First-principles data

Crystal; Case; Functional; Remark; Sole stable charge state within the Si0.75Ge0.25 band gap [e]
a regular Si-Si bond with added 2 H near the interface of SiO2 on Si0.75Ge0.25(001) strained to Si; 1.6 Å into the Si0.75Ge0.25 from interface 1; TASK; "one site in one model; shallow levels aren't counted; includes a wider rearrangement of the stack; its depth differs with its charge"; 0.00